First-principles data

- CdGa$_{2}$SnAs$_{4}$ (No. 121): r2SCAN lattice constant a 5.876 Å, lattice constant c 11.78 Å
- Mn$_{2}$In$_{3}$ (No. 83): r2SCAN (remark: not the ground state) lattice constant a 6.915 Å, lattice constant c 4.243 Å, density 7.437 g/cm³, mean distance to the nearest neighbour 2.992 Å, mean distance from Mn to its 12 nearest neighbours 3.054 Å
- MnCoGe (No. 194), Mo at the Co position (Mo$_\text{Co}$), on 1 of 12 sublattice sites: PBEsol lattice constant a 4.058 Å, lattice constant c 5.019 Å, mean distance from the doped site to its 11 nearest neighbours 2.603 Å, change in volume per atom 1.777 %
- Yb4As3 (I-43d): r2SCAN lattice constant a 8.768 Å; vs measured: a = 8.791 Å (anti-Th3P4 type, powder, Guinier X-ray diffraction)